Compound & Space group & System & measured & Functional & Remark & Result \\
\hline
Al3 Au3 Hf2 & Amm2 & keeping the Hf$_{2}$Au$_{3}$Ga$_{3}$ lattice & - & DFT-PBEsol & - & computed bandgap 0.00 eV \\
Cr1 In1 Na2 O4 & C2/m & - & - & DFT-PBE & - & net magnetic moment μ 0.38 Bohr magnetons per atom \\
Bi2 Fe1 O6 Ti1 & Amm2 & - & - & DFT-PBE & doubtful: it relaxed to a cell whose proportions differ from the given one's by over 8% & average volume per atom 15.7 Å3/atom \\
Ba2 Nb1 Sb1 Te6 & P$\bar{3}$m1 & - & - & DFT-PBEsol & - & a 7.527 Å; c-axis length 6.809 Å; density 6.238 g/cc; mean nearest-neighbour (NN) spacing 3.025 Å \\
Rb3CoSi4 & Pmmn & - & - & DFT-PBE & - & average volume per atom 31.3 Å3/atom \\
Ba2 O6 Ti1 Zr1 & Fm$\bar{3}$m & +1% uniaxial deformation along [110] & - & DFT-PBEsol & doubtful: the result may have an error that comes from the set-up or the analysis & electron band mass 0.59 mₑ \\
Ag2 Cu1 Sn1 & Pmm2 & +1% uniaxial deformation along [001] & - & TPSS & - & electronic DOS in a window of about ±0.2 eV centered on the Fermi energy 0.274 states/eV per atom \\
Co2 Cr3 Mn1 O8 & R$\bar{3}$m & - & - & DFT-r2SCAN & - & net magnetic moment μ 0.50 Bohr magnetons per atom \\
As3 K1 Zn4 & P4/mmm & - & - & PET-OMAD-S (machine-learned potential) & without LO-TO splitting & highest phonon wavenumber at q = 0 (without LO–TO splitting) 225 1/cm \\
In1 Te5 Tl1 & C2 & - & - & PW91 & doubtful: the gap is so narrow that the bands may be inverted & electron band mass 0.17 mₑ \\
zirconium germanate & P$\bar{4}$m2 & - & - & DFT-PBE & doubtful & reciprocal of the direction-averaged inverse hole effective mass 1.641 mₑ \\
HfGeO4 & Pmmn & on the lattice of HfZrO4 & - & B3LYP & - & computed bandgap 1.91 eV \\
Co2 Ge1 Ni2 Si1 & P$\bar{6}$m2 & - & - & MACE-MPA-0 (machine-learned potential) & - & elastic stiffness coefficient c$_{44}$ 55.44 GPa \\
Al1 Ga3 N4 & P3m1 & -2.25% uniaxial deformation along [11$\bar{2}$0] & Al0.25Ga0.75N (alloy): optical gap 4.2 eV (film, nanostructure, 10 K, approximate absorption edge, waveguide layer in GaN quantum dot heterostructure, photoluminescence excitation) & HSE06@PBE & - & computed bandgap 3.59 eV \\
boron nitride & - & 2D sheet & - & DFT-PBEsol & - & computed E$_{g}$ (direct) 4.650 eV \\
Fe3Co & R-3m & +1% uniaxial strain along [11-20] & - & PET-OMat-S (machine-learned potential) & - & average volume per atom 10.7 Å3/atom \\